We ran r²SCAN on interstitial H near the interface of nitrided SiO2 on 4H-SiC(11-20) (6.8 Å into the 4H-SiC from interface 2, bonded to 1 C at charge +1, bonded to 4 Si at charge -1) (remark: one site in one model; shallow levels aren't counted) and found that its thermodynamically stable charge state with EF at the 4H-SiC valence band maximum is 1 e and its stable defect charge in the n-type limit (EF = E_CBM) of 4H-SiC is -1 e.